C12H12CuN2O6S in C2/c; r2SCAN+rVV10 shifted to the HSE06 gap; refractive index at 589 nm (perpendicular to the ab plane) 1.54; refractive index at 589 nm (along b) 1.88; refractive index at 589 nm (along a) 2.00
ScTaFe2 in P4/mmm, No. 123; DFT (r2SCAN); electrons per atom (filled shells, Sc 3d) 2.0; band centre from the Fermi level (filled shells, Sc 3d) -1.82 eV; electrons per atom (filled shells, Ta 5d) 4.1; band centre from the Fermi level (filled shells, Ta 5d) -2.81 eV; electrons per atom (filled shells, Fe 3d) 7.0; band centre from the Fermi level (filled shells, Fe 3d) -1.67 eV
ScFe4Sb12 in Im-3, No. 204; DFT (r2SCAN); shear modulus 52.2 GPa; Young's modulus 127 GPa; Poisson ratio 0.21; density 7.48 g/cm³; hydrostatic bulk modulus 74.1 GPa; universal anisotropy index 0.43
BaEuI2F2 in P4mm, No. 99; r2SCAN+rVV10; quadrupole coupling size (Eu) 244 MHz; highest NQR line (Eu) 73.1 MHz; field gradient Vzz (F) 1.95 ×10²¹ V/m²; field gradient's asymmetry (F) 0.08
Cs4RbNaBi2 in P-6m2; r2SCAN+rVV10; electron density of states mass 0.15 m_e; effective density of conduction states at 300 K 1.4e+18 per cm³; distance to the next conduction band 1.66 eV; hole mass 2.9 m_e; hole density of states mass 4.9 m_e; effective density of valence states at 300 K 2.7e+20 per cm³
La3IrIn in P2_1/m, No. 11; DFT (r2SCAN); bulk modulus 42 GPa
MoNi12Sn3 in P4/mmm, No. 123; DFT (r2SCAN); magnetic moment 0.04 μB per atom
Ni2Zn3Si in Fd-3m, No. 227; DFT (r2SCAN); permittivity at 633 nm (ε1) 1.4; permittivity at 633 nm (ε2) 28